Computed values

With PBE+D3, we obtain for a neutral O interstitial in ZnTe (F-43m) (32-atom cell, from the pure elements) (remark: doubtful: it includes the strain energy of another functional's geometry) a defect formation energy of -0.21 eV. Calculations on the (110) face of TaP (I41md) (8.2 Å film) with WC yield an E_vac − EF of 4.19 eV.